DFT results

[DFT-PBE] pyrochlore Cd2Sb2O7: a-axis lattice constant = 10.45 Å, calculated density = 6.754 g cm⁻³, mean nearest-neighbour distance = 2.074 Å [experiment: a = 10.18 Å (cubic, romeite type)]
[DFT-PBE] Sn2 W1 (space group P6222): a-axis lattice constant = 5.247 Å, unit cell dimension c = 7.524 Å, calculated density = 11.70 g cm⁻³, mean nearest-neighbour distance = 2.924 Å
[DFT-PBEsol] Mo1 N3 W2 (space group P-6m2): a-axis lattice constant = 2.847 Å, unit cell dimension c = 8.598 Å, calculated density = 13.91 g cm⁻³, mean nearest-neighbour distance = 2.161 Å
[PBE+U] EuRh3Ge2 (space group Imma): a-axis lattice constant = 7.439 Å, cell parameter along the b axis = 9.980 Å, unit cell dimension c = 5.760 Å
[DFT-PBEsol] Mg2SnGeO6 (space group R3): a-axis lattice constant = 5.131 Å, unit cell dimension c = 13.86 Å, calculated density = 5.294 g cm⁻³, mean nearest-neighbour distance = 1.957 Å, smallest first-neighbour distance of germanium = 1.881 Å, maximum first-shell Ge–neighbour separation r_max = 1.977 Å
[DFT-PBE] Cr3 N4 Ta3 W2 (space group P4mm), (001) biaxial strain, ε = +2.4%: a-axis lattice constant = 3.098 Å, unit cell dimension c = 14.80 Å, calculated density = 13.12 g cm⁻³, mean nearest-neighbour distance = 2.111 Å, smallest first-neighbour distance of tantalum = 2.213 Å, maximum first-shell Ta–neighbour separation r_max = 2.271 Å
[DFT-PBE] Ni1 Pt1 Si2 (space group Pmc21), (100) biaxial strain, ε = +1.5%: a-axis lattice constant = 3.415 Å, cell parameter along the b axis = 5.950 Å, unit cell dimension c = 5.491 Å, calculated density = 9.227 g cm⁻³, mean nearest-neighbour distance = 2.348 Å, smallest first-neighbour distance of silicon = 2.323 Å
[DFT-PBE] Co1 Dy2 K3 Rb1 (space group Cmcm): a-axis lattice constant = 6.944 Å, cell parameter along the b axis = 12.69 Å, unit cell dimension c = 16.46 Å
[DFT-PBE] In3 N8 Sc2 Y3 (space group Pm), [010] axis strained uniaxially by -1.5%: a-axis lattice constant = 6.403 Å, cell parameter along the b axis = 3.631 Å, unit cell dimension c = 11.29 Å, calculated density = 5.147 g cm⁻³, mean nearest-neighbour distance = 2.171 Å, smallest first-neighbour distance of scandium = 2.090 Å
[DFT-PBE] Co13 Mo11 V2 (space group R-3m): a-axis lattice constant = 4.760 Å, unit cell dimension c = 50.84 Å
[DFT-PBE] Co1 Cu2 Ni2 (space group R3m), (0001) biaxial strain, ε = +0.5%: a-axis lattice constant = 2.520 Å, unit cell dimension c = 30.98 Å, calculated density = 8.869 g cm⁻³, mean nearest-neighbour distance = 2.491 Å, smallest first-neighbour distance of nickel = 2.456 Å, maximum first-shell Ni–neighbour separation r_max = 2.533 Å
[PBE+U] Ir3 Ni1 O6 (space group Cmmm): a-axis lattice constant = 7.235 Å, cell parameter along the b axis = 10.10 Å, unit cell dimension c = 3.150 Å